## τ-MnAl, substitutional Ta impurity at the Mn site, 1 out of 16
DFT (r2SCAN) results
lattice constant a: 2.724 angstrom
c-axis lattice parameter: 3.703 angstrom
average of the 12 shortest interatomic distances from the doping site: 2.741 angstrom
per-atom volume change ΔV/V0: 2.487 %

## CaIn2TiO6 in R3, #146, neutral Ti-site vacancy, 40-atom supercell
N12 results
M_tot per cell: 4.001 μB
largest single-site spin moment (m_max): 0.530 μB

## Ti6Ge2Pt in P-62m, #189
HISS results
computed energy band gap: 0.00 eV

## NbV4Fe5 in P4/mmm, (110) surface, 4.0 Å film
MS1 results
remark: doubtful
density of states within about 0.2 eV of the Fermi energy: 0.877 states/eV per atom
spin polarization near EF: -22.53 %
largest single-site spin moment (m_max): 2.001 μB

## Co2PdSi2(100) in P4/mbm, #127, thickness t = 13.2 Å
PET-OMat-S (machine-learned potential) results
surface energy γ: 2.04 J m-2

## Zr2AgIn in P4/mmm, #123, neutral O interstitial, 32-atom supercell
DFT (PBEsol) results
density of states within about 0.4 eV of the Fermi energy: 0.751 states/eV per atom

## Mg9InSn2 in P4/mmm, #123, neutral interstitial Sn, 24-atom supercell, referenced to the pure elements
hybrid DFT (HSE06) results
remark: doubtful: it includes the strain energy of another functional's geometry
formation energy: 2.31 eV

## Pd2Ag2Al in I4/mmm, #139
r2SCAN+SOC results
computed energy band gap: 0.00 eV

## ordered MgS0.25Te0.75 in Pmn21, #31, substitutional As impurity at the S site, 1 out of 4
DFT (r2SCAN) results
substitution energy E_sub: 3.26 eV

## Ba2Bi2O2Te3 in C2/m, #12
DFT (r2SCAN) results
minimum nearest-neighbour distance: 2.106 angstrom

## KNaCu2Te2(11-20) in P-3m1, #164, thickness t = 4.4 Å
DFT (PBEsol) results
ionization potential: 4.15 eV

## GeSbTe3, 2D sheet
HISS results
density of states within about 0.4 eV of the Fermi energy: 0.414 states/eV per atom

## SrPt2In2 in P21/m, #11, substitutional La impurity at the Sr site, 25% La-doped
hybrid DFT (HSE06) results
density of states within about 0.4 eV of the Fermi energy: 0.393 states/eV per atom

## HfSn2Pt2S10 in P3m1, #156, substitutional Sb impurity at the Sn site (site 1 of 2), 1 out of 6
r2SCAN+rVV10+SOC results
substitution energy E_sub: 1.28 eV

## HfAu5(100) in C2/m, #12, thickness t = 13.2 Å
DFT (PBEsol) results
surface energy γ: 1.28 J m-2

## WV2IrO8 in Imm2, #44
MACE-MPA-0 (machine-learned potential) results
remark: doubtful: it relaxed to a cell whose proportions differ from the given one's by over 8%
compression modulus: 181 GPa

## Mg4Ag4Bi3Sb in I4mm, #107
DFT (r2SCAN) results
ρ: 7.603 g/cm3
avg. NN distance rNN: 2.958 angstrom
lattice constant a: 6.353 angstrom
c-axis lattice parameter: 13.82 angstrom
Bi–neighbour distance averaged over the 9 closest atoms: 3.084 angstrom
Sb–neighbour distance averaged over the 9 closest atoms: 3.048 angstrom

## MoPt3Pd3 in P63/m
DFT (PBEsol) results
remark: without LO-TO splitting
highest Γ-point phonon frequency: 226 cm⁻¹

## Cs3Au2Br(110) in P4/mmm, #123, thickness t = 11.9 Å
hybrid DFT (HSE06) results
EA: 1.72 eV

## Cd4SeSTe2 in I-4, #82
SevenNet-l3i5 (machine-learned potential) results
compression modulus: 40 GPa

## TiPdSi in P-62m, #189
DFT (r2SCAN) results
ρ: 6.825 g/cm3
avg. NN distance rNN: 2.509 angstrom
lattice constant a: 6.415 angstrom
c-axis lattice parameter: 3.735 angstrom
Si–neighbour distance averaged over the 9 closest atoms: 2.581 angstrom

## HgSe in Pnma, #62
HLE16 results
computed energy band gap: 1.12 eV
observed: HgSe (F-43m): band gap 0.0 eV (zero-gap material)

## Na2SrO2 in P-3m1
TM results
computed smallest direct gap: 2.633 eV

## SnZn3S4 in P-43m, #215
evGW0@PBEsol results
computed energy band gap: 1.24 eV